r²SCAN+rVV10 predicts that perovskite SrZrO₃ with 2 In substituting for Zr and 1 O vacancy per 8 formula units (lowest arrangement found, stress-free, space group Pm, pseudocubic axes a ≤ b ≤ c) (remark: not checked against measurements) has a lattice constant a of 4.098 Å, a cell length b of 4.101 Å, a lattice constant c of 4.109 Å, a V/Z of 69.06 Å³, an average M–X–M angle between connected octahedra of 155.1 deg and a max. cell-angle deviation from 90° of 0.5 deg. ωB97M-V/SMD//B3LYP-D4 predicts that the intermediate in the aqueous cleavage of the Si-C bond of SiF3-CH2NH2 (a cluster model of a low-k film, as made or after a plasma) by acid hydrolysis with H3O⁺ (3 further explicit waters, etchant at 1 mol/L, associative path; at this point: adduct) has a Si–C(leaving group) Wiberg bond index of 0.68, an intrinsic atomic orbital (IAO) charge on the Si center of 1.89 e and an intrinsic atomic orbital (IAO) charge of the departing carbon of -0.56 e. PBEsol on r²SCAN geometries gives one impact of a neutral 35 eV Ar atom on rearranged form of amorphous Al2O3 with F (incident along the normal, aimed at a point 0.1 Å from the highest atom, which is F, on a line that passes 0.07 Å from F 1.3 Å above the top and 0.98 Å from Al at the top, slab at 0 K, at the moment of the greatest force on the projectile) (remark: not checked against measurements; one trajectory, not a mean; a learned potential made the glass) a potential energy change ΔE_pot from the resting slab and far-off projectile of 13.19 eV. r²SCAN ΔSCF gives the Be-Ga pair (Be_Al–Ga_Al) in wurtzite AlN (charge -1, atom: Be with 4 N at 1.82 to 1.84 Å, part of the defect) (remark: such values missed their lab check, which had only other elements; functionals differ on Be's initial-state shifts) an initial-state contribution to the Be 1s core-level shift relative to substitutional Be on the Al site in charge state -1 of -0.03 eV and a final-state screening term in ΔEB(Be 1s) relative to Be_Al(q = -1) of 0.00 eV. r²SCAN+rVV10 gives a surface Ti atom (bonded to 5 N, and to F of the adsorbate; 0.1 Å below the adsorbate-free surface's top heavy atom; one of 2 alike) beside intact adsorbed CF2 on clean (100)-oriented TiN surface (coverage 0.86 per nm²) a smallest bonded Ti–N distance of 2.01 Å, a longest Ti–N bond length of 2.24 Å and a distance from surface Ti to the bonded F atom of the adsorbate of 2.41 Å. HSE06 on r²SCAN geometries gives an O atom (bonded to 3 In and 1 Ga; 3.05 Å from the defect) at an O vacancy (charge 0; the missing O was bonded to 3 In and 1 Zn; nearest metals In at 1.9 Å, Zn at 1.9 Å, In at 2.1 Å, In at 3.2 Å and Zn at 3.5 Å) in a-In–Ga–Zn–O with cation ratio In:Ga:Zn = 3:2:1 (remark: such values missed their lab check; a learned potential made the glass; it may ionize in a larger cell) a ¹⁷O quadrupole coupling constant (C_Q) of -2.09 MHz. r²SCAN+rVV10 predicts that the band of the O-H stretch of weakly hydrogen-bonded OH bonded to two Hf (one mode per cell) at the reacting site before the step O-H* + O-HfCl3* → (O)2HfCl2* + HCl (earlier: HfCl4 binds at O-H and loses Cl as HCl; one surface proton had also moved) on hydroxylated monoclinic HfO2(001), with 7.6 bridging OH per nm² (1.1 nm² cell) (remark: such values missed their lab check in r2SCAN+rVV10; rough for a hydrogen-bonded group) has an anharmonic frequency (Morse estimate) of 3533 cm⁻¹. DFT (PBEsol) predicts that the band of the O-H stretch of weakly hydrogen-bonded OH bonded to Hf and Si (mixed with the O-H stretch of hydrogen-bonded OH bonded to Si; one mode per cell) at the reacting site after the step O-HfCl3* + Me2NNH2 → O-HfCl2(NHNMe2)* + HCl (earlier: HfCl4 binds at O-H and loses Cl as HCl) on Q³ α-cristobalite SiO₂(101) surface (4.9 SiOH nm⁻²) (1.6 nm² cell) (remark: not checked against measurements; the product may have lower forms; rough, from few k-points) has an absolute IR intensity A per cell (E ∥ surface, both directions summed) of 140 km/mol. G0W0@ωB97X-D3(BJ)//ωB97X-D3(BJ) predicts that gaseous CuCl(NCMe) (name: (acetonitrile)chlorocopper) (remark: not checked against measurements) has a vertical ionization energy from occupied level 1 (counted from the HOMO, degenerate levels as one) of 8.8 eV, a vertical ionization energy from occupied level 2 (counted from the HOMO, degenerate levels as one) of 8.9 eV, a vertical ionization energy from occupied level 3 (counted from the HOMO, degenerate levels as one) of 9.8 eV, a vertical ionization energy from occupied level 4 (counted from the HOMO, degenerate levels as one) of 10.4 eV, a vertical ionization energy from occupied level 5 (counted from the HOMO, degenerate levels as one) of 11.0 eV and a vertical ionization energy from occupied level 6 (counted from the HOMO, degenerate levels as one) of 14.5 eV. HSE06 on r²SCAN geometries gives an O atom (bonded to 3 Ga at 1.87 to 1.94 Å) in gallium zinc oxide (amorphous, 1 Ga per 1 Zn) (defect-free, quenched sample 4) (remark: such values missed their lab check; a learned potential made the glass) a ¹⁷O quadrupole coupling constant (C_Q) of 5.46 MHz. DD-r²SCAN gives the N-H pair (N_O–Hᵢ) in β-Ga₂O₃ [C2/m] (on the O site with 3 Ga neighbours at a mean 1.87 Å, net spin 0 μB at charge +2 and 1 μB at charge +1, in a metastable form at charge +1) (remark: a lower electronic state was found; one charge is never the lowest (negative U); the pair isn't bound at some charges; from an extrapolated curve; such values missed their lab check) a lattice relaxation energy in charge state +1, starting from the relaxed structure of charge state +2 of 4.41 eV and a Huang–Rhys factor in charge state +1, starting from the geometry of charge state +2 of 120. r²SCAN on HSE06 geometries gives Si on Hf's site next to W on Hf's site in HfZrO4 [Pc] (polar orthorhombic phase, Hf and Zr in alternate (001) planes, charge +1, spin 1/2, about C1 symmetry, nucleus: O with 1 W at 2.04 Å, 2 Zr at 2.17 to 2.26 Å and 1 Hf at 2.30 Å, 2.04 Å from the atom with the most spin) an eQV_zz/h at the ¹⁷O nucleus of -1.87 MHz and a spin density integrated over the atom's Voronoi cell of 0.043 electrons. harmonic transition-state theory on optB88-vdW//rev-vdW-DF2 gives the reaction Mo(CH2CHCH2)Cp(CO)2* → Mo(CH2CCH2)Cp(CO)2* + H* on Mo(321) precovered with 1.8 (Cp) per nm² (1.67 nm² cell) (remark: the same calculation in rev-vdW-DF2 missed its lab check on clean surfaces' barriers; an adsorbate's ring lies on the surface, and has nearly left its metal; it may split as it lands; may be too fast, as any rise to the separated fragments isn't counted) a log10 k_fwd (s⁻¹) at 200 °C of 2.1, a log10 k_fwd (s⁻¹) at 300 °C of 4.2 and a log10 k_fwd (s⁻¹) at 400 °C of 5.6. dielectric-dependent r²SCAN hybrid on r²SCAN geometries predicts that As on Ga's site at the Ga core of the Lomer edge dislocation in GaAs [F-43m] (Burgers vector 1/2⟨110⟩, line along ⟨110⟩, glide plane (001), core structure: 5/7 ring, one defect per 16.0 Å of line) (remark: the same calculation in r2SCAN missed its lab check in Si; includes the potential of a charged line, which depends on the cell; the crystal between the cell's cores is strongly sheared) has a defect–dislocation binding energy (>0 attractive), Fermi level 47% up the band gap, core charge +2, bulk charge +1 of 1.96 eV. r²SCAN+rVV10 predicts that a single Mg adatom on monolayer 1T-HfS2 (remark: may depend on the cell and k-mesh) has a nearest-neighbour distance to S at the saddle point for the most facile hop of 2.49 Å, a zTS − z_top(clean) for the lowest-barrier hop of 1.68 Å, a Bader charge at the transition state for the most favourable hop of 1.08 e and an unsigned Hirshfeld spin moment of the adatom in the transition state for the easiest hop of 0.69 Bohr magnetons. hybrid DFT (HSE06) predicts that F on O's site in amorphous In-Ga-Zn oxide (In:Ga:Zn = 2:1:2) (at an O site originally bonded to Ga at 1.90 Å, In at 2.04 Å, In at 2.11 Å) (remark: a learned potential made the glass; not checked against measurements; one site in one model; one of its charges may have a lower form) has a charge-state transition level (-/+) under the CBM of -0.91 eV. r²SCAN with half a core hole predicts that an O atom (neighbours Zn at 1.91 Å (which has 4 O), Zn at 1.93 Å (4 O), Zn at 2.01 Å (4 O), Ga at 2.23 Å (5 O)) in a-In–Ga–Zn–O with cation ratio In:Ga:Zn = 1:3:2 (defect-free, quenched sample 5, 1 eV broadening, energy scale calibrated to ZnO's measured peak) (remark: such values missed their lab check; a learned potential made the glass) has a photon energy at which the O K-edge absorption cross section first reaches 0.25 Mb of 531.77 eV, an absorption-weighted mean photon energy ⟨E⟩ at the O K edge from 528 to 548 eV of 539.05 eV, a X-ray absorption peak energy Ep (O K edge, 1st of 2 peaks) of 534.6 eV and an energy of the 2nd of 2 maxima in the oxygen K-edge X-ray absorption spectrum of 540.1 eV. hybrid DFT (HSE06) gives a Si-for-Y substitution in bixbyite Y₂O₃ (charge +2, spin 1/2, on the Y site with 6 O at a mean 2.28 Å, about C1 symmetry, nucleus: O with 3 Y at 2.23 to 2.34 Å, with the most spin) a ¹⁷O isotropic hyperfine coupling constant of -43.4 MHz, an anisotropic ¹⁷O hyperfine coupling constant b (A∥ = a + 2b) of -123 MHz, an eQV_zz/h at the ¹⁷O nucleus of -14.5 MHz, an EFG asymmetry (Vxx − Vyy)/Vzz of 0.07, a spin density integrated over the atom's Voronoi cell of 0.828 electrons and a PAW-sphere s spin population of the atom of 0.011 electrons. r²SCAN-D4//ωB97X-D3(BJ) predicts that the reactant complex of the gas-phase protolysis Rh(EtCp)(cod) + HCOOH → Rh(HCOO)(cod) + EtCpH (singlet; EtCpH: 1-ethylcyclopentadiene, cod: 1,5-cyclooctadiene) (remark: not checked against measurements) has a H_rel (298 K, separated reactants as zero) of -34.9 kJ/mol. LAK on r²SCAN geometries predicts that β-Ga₂O₃ (space group C2/m) doped with 1.6×10²¹ cm⁻³ Te (4.17% substitution on the Ga sublattice) (periodic array of neutral dopants, site beside 6 O, at the undoped r2SCAN lattice, site symmetry m, no spin-orbit coupling) (remark: not checked against measurements; another form is close in energy, and other methods may prefer it) has a mean energy of the lowest minority-spin Te p level in the conduction band (above the valence band edge) of 5.02 eV, a bottom of the lowest minority-spin Te p level in the conduction band (above the valence band edge) of 4.75 eV, a top of the lowest minority-spin Te p level in the conduction band (above the valence band edge) of 5.27 eV, a filling of the lowest minority-spin Te p level in the conduction band of 0.0 % and a share on Te of the lowest minority-spin Te p level in the conduction band of 42 %. RPBE on r²SCAN geometries gives interstitial V in Ti3SiC2 [P63/mmc] a μ(V) of 0 Bohr magnetons. LC-ωPBE-D3(BJ)/SMD//B3LYP-D4 predicts that the breaking of the Ga-O bond in a cluster model of Ga₂O₃, Ga(OH)₂(H₂O)-OGa(OH)₂(H₂O), on reaction with HF₂⁻ in the aqueous phase (3 further explicit waters, etchant at 1 mol/L, a path on which the metal first binds the new group) (remark: this method missed its lab check; includes the metal's uptake of water; the metal may hold too few waters; forms with a further bridge, which can be much lower, were left out) has a free energy of the product complex with respect to the isolated reactants at 25 °C of -10.2 kJ/mol. hybrid DFT (HSE06) predicts that an As-for-Te substitution in cubic CdTe (in its lowest form at each charge) (remark: not checked against measurements) has a hydrostatic strain-induced shift in formation energy for charge state q = -1 at ΔV/V = -1.5%, with EF at the valence band maximum of -60 meV, a hydrostatic strain-induced shift in formation energy for charge state q = -1 at ΔV/V = +1.5%, with EF at the valence band maximum of 56 meV, a strain-induced shift in formation energy under -2% in-plane biaxial strain on (001), q = -1, EF = E_VBM of -111 meV, a strain-induced shift in formation energy under +2% in-plane biaxial strain on (001), q = -1, EF = E_VBM of -38 meV, a ΔEf (q = -1, EF = E_VBM) at -1% strain under uniaxial stress along [110] of -53 meV and a ΔEf (q = -1, EF = E_VBM) at +1% strain under uniaxial stress along [110] of -10 meV. ωB97M-V/C-PCM//B3LYP-D4 predicts that the aqueous cleavage of the Si-H bond of Si(OH)-H on an edge of a ten-atom cage cut from silicon and capped with H, as on a (100) face (a cluster model of silicon) by F⁻ with NH4⁺ (3 further explicit waters, etchant at 1 mol/L, its parts already together, associative path) (remark: this method missed its lab check) has a G_rel of the reactant complex (RC) at 25 °C, with the infinitely separated reactants set to zero of 16.2 kJ/mol, a free energy ΔG of the reaction intermediate referenced to infinitely separated reactants (adduct, 25 °C) of 31.0 kJ/mol, a ΔG(separated reactants → TS2) for Si–H bond cleavage with transfer of H at 25 °C of 73.8 kJ/mol and a free energy of the product complex with respect to the isolated reactants at 25 °C of -46.6 kJ/mol. DFT (r2SCAN) predicts that heavily Cd-doped InAlP₂ (P-4m2) with 6.25% substitution on the Al sublattice (6.8×10²⁰ cm⁻³) (ordered alloy, periodic array of neutral dopants, at the undoped r2SCAN lattice, no spin-orbit coupling) (remark: not checked against measurements) has a number of delocalised holes introduced per dopant of 1. r²SCAN with HSE06 band edges gives N on O's site in rhombohedral YOF [R-3m] (in the growth that favours it most, with chemical potentials relative to the elements of -1.03 eV for N and -4.68 eV for O) (remark: not checked against measurements) an energy of formation for net charge +3 with the electron chemical potential at the VBM of -3.48 eV, an energy of formation for net charge +2 with the electron chemical potential at the VBM of -2.02 eV, an energy of formation for net charge 0 with the electron chemical potential at the VBM of 2.28 eV, an energy of formation for net charge -1 with the electron chemical potential at the VBM of 4.78 eV and a formation energy with the Fermi level at midgap of 1.46 eV. RPBE//rev-vdW-DF2 predicts that the reaction SiH₂I₂* → SiHI₂* + H* on Ru/Si-terminated CsCl-type RuSi(110) with 2.1 trimethylenemethane (tmm) per nm² preadsorbed (0.97 nm² cell, tmm: trimethylenemethane) (remark: the surface itself rearranges; the layer rearranges into a higher form than its reference, and a lower one may exist; it may split as it lands; the barrier may be too low, as DFT didn't follow the whole path; the reactant is unbound in this method, so this means little) has an activation energy from the adsorbed reactant of 0.11 eV. DFT (r2SCAN) gives a (V_O + 2H) defect near the interface of orthorhombic Hf₀.₅Zr₀.₅O₂(100) on an amorphous SiO₂ layer (0.6 Å into the amorphous SiO2 from interface 1) (remark: one site in one model; includes a wider rearrangement of the stack; not checked against measurements) a reaction energy of passivation, atoms exchanged with H₂ molecules (negative if exothermic), EF at gap center of orthorhombic Hf₀.₅Zr₀.₅O₂ of 0.14 eV. LAK on r²SCAN geometries gives an In atom (with a share of the trapped electrons; neighbours O at 2.12, 2.14, 2.31 and 2.56 Å; nearest metal In at 2.83 Å; 1.66 Å from the defect) at an O vacancy holding one H (charge -1; as H on metal; the missing O was bonded to 2 In and 2 Zn; nearest metals In at 1.7 Å, In at 2.0 Å, Zn at 2.3 Å, Zn at 2.9 Å and Ga at 3.6 Å) in a-In–Ga–Zn–O with cation ratio In:Ga:Zn = 5:1:3 (remark: such values missed their lab check, which had only other elements; a learned potential made the glass; it may ionize in a larger cell; metals trap two of the electrons, and in HSE06 such forms are almost never as stable as charge +1; the sign means little, as η is near 1) a ¹¹⁵In nuclear quadrupole coupling constant (C_Q) of 305 MHz and an electric-field-gradient (EFG) asymmetry η of 0.90. r²SCAN+rVV10 gives a loss peak (mostly the O-H stretch of hydrogen-bonded OH bonded to Si) in the infrared difference spectrum (after less before, reacting groups only, field normal to the surface, 20 cm-1 line width) of the step O-H* + HfCl4 → O-HfCl3* + HCl on 4H-SiC(0001) slab with one OH adsorbed on every first-layer Si atom (1.0 nm² cell) (remark: not checked against measurements; an idealized termination; the product may have lower forms) an IIR lost per cell (one line of equal height) of 120 km/mol. HSE06 on r²SCAN geometries predicts that an O atom (bonded to 3 In and 1 Zn at 2.11 to 2.18 Å) in a-In–Ga–Zn–O with cation ratio In:Ga:Zn = 3:1:1 (defect-free, quenched sample 8) (remark: such values missed their lab check; a learned potential made the glass) has a ¹⁷O quadrupole coupling constant (C_Q) of 1.63 MHz. DFT (PBEsol) predicts that Al₂MgO₄ [Fd-3m] (spinel structure, in tension along [111], other stresses relaxed) has a true tensile stress σ at ε = 15% of 41.8 GPa, a true tensile stress σ at ε = 17.5% of 43.2 GPa, a true tensile stress σ at ε = 20% of 43.0 GPa and a true tensile stress σ at ε = 22.5% of 41.8 GPa.